First-principles data

According to r²SCAN, CaLa2S4 [Pbam] has a formation energy ΔE_cp relative to the most competing phases of 65 meV per atom.
According to r2SCAN+rVV10, ThFeS₃ [Cmcm, no. 63] has a net magnetization of 0.00 μB/atom.
According to r2SCAN+rVV10, Pd3SeS3Cl2 [Cm] has a phonon frequency with the largest IR intensity of 312 cm⁻¹, a band strength A of the most intense infrared absorption of 187 km/mol per formula unit, a volume-normalized sum of all IR mode intensities of 4.77 km/mol per Å³, a strength of the most intense infrared absorption line normalised to the summed strength of all lines of 21 % and a maximum zone-center phonon frequency without the nonanalytic correction of 423 cm⁻¹.
At the r²SCAN level, Cu₂O₃ [R3̄c, no. 167] shows a net magnetization of 0.00 μB/atom.
Experiment gives Be2Rh (phase not stated) a density of 6.775 g/cm³ (X-ray density). At the r²SCAN level, Be₂Rh [Cmcm, no. 63] shows a theoretical density of 6.80 g cm⁻³, a formation energy ΔE_cp relative to the most competing phases of -13 meV per atom, a cohesive energy of 4.94 eV/atom and a DOS at E_F of 0.18 per eV per atom.
At the GGA-PBE level, Ta4NbGe3B [P-31m] (no spin) shows a mean atomic volume of 15.4 Å³ per atom.
According to r²SCAN, Ti₆BiS₈ [P6̄, no. 174] has a net magnetization of 0.00 μB/atom.
When InLiS2 (Pna21) is measured, the density is 3.44 g/cm³ (single crystal, annealed, rose-coloured). At the GGA-PBE level, InLiS₂ [R32, no. 155] shows a theoretical density of 2.64 g cm⁻³ and a cohesive energy of 3.38 eV/atom.
At the GGA-PBE level, ReOsB4 [Pmma] shows a theoretical density of 12.75 g cm⁻³, a formation energy ΔE_cp relative to the most competing phases of -31 meV per atom, a cohesive energy of 7.23 eV/atom and a DOS at E_F of 0.14 per eV per atom.
According to HSE, half-Heusler SnPtTi has a computed bandgap of 1.31 eV.
Measurements on PdK2P2 (Cmcm) find a density of 3.142 g/cm³ (K2PdAs2 type, X-ray). At the r2SCAN+rVV10 level, PdK₂P₂ [Cmcm, no. 63] shows a theoretical density of 3.10 g cm⁻³, a cohesive energy of 3.09 eV/atom and a DOS at E_F of 0.378 per eV per atom.
According to HSE, MnBa₂SbO₆ [I4/mmm, no. 139] has a computed bandgap of 1.70 eV.